DFT results

HgGaSe2 (I-42m, no. 121) was studied in HSE06@PBE, where its theoretical band gap equals 0.57 eV.

When unstrained FeSe2 (Pnnm) is measured, the band gap is 0.9 eV. marcasite-type FeSe2 (Pnnm) (+2.4% uniaxial strain along [010], other dimensions held) was studied in GW (G0W0 from PBE) (remark: doubtful: the k-points may have missed a band edge, or a crossing of bands), where its theoretical band gap equals 0.51 eV.

Mn5CdSe (P4/mmm, no. 123) (+1.6% biaxial strain in the (001) plane) was studied in GGA-PBEsol, where its theoretical band gap equals 0.00 eV.

Within HSE, ordered Hf0.75Ti0.25O2 (P-4m2, no. 115) is found to have a theoretical band gap of 3.85 eV.